Calculated properties

formula; case; method; shortest bond length between an O atom of the adsorbate and an Ti atom of the surface [angstrom]; shortest O-H···N hydrogen bond length, from adsorbate H to acceptor N [angstrom]; largest change in oxygen-hydrogen bond length on adsorption [angstrom]; largest change in carbon-oxygen bond length on adsorption [angstrom]; largest C-C bond length change upon adsorption [angstrom]
acetic acid molecule adsorbed on the bare (100) surface of TiN; molecular adsorption, coverage 0.86 nm⁻²; r²SCAN+rVV10; 2.17; 1.55; 0.092; -0.050; -0.003